Simulation summary

Calculations on Zr5S8 (R-3m) with HSE06 yield a computed bandgap of 0.00 eV.